Calculated properties

r2SCAN+rVV10 run on bare, unpassivated NiSi(010) (space group No. 62, Pnma setting, b shortest), surface Si atom (bonded to 4 Ni and Si, and to W of the adsorbate; 0.1 Å above the adsorbate-free surface's top heavy atom) beside reacted WCl6 (split into Cl4W (on Ni and Si) and 2 × Cl (on Si)), coverage 0.89 per nm² (remark: the thin slab distorts; the surface is metastable, as it has a lower form; other products may be lower) finished: shortest Si–Ni bond = 2.35 Å, longest Si–Ni bond = 2.43 Å, Si–Si bond length = 2.52 Å, d(Si–W_ads) = 2.42 Å